First-principles data

PBE gives ordered Mg0.5Zn0.5O (P-4m2) (+1% biaxial strain in the (001) plane) a static dielectric constant ε_0 of 8.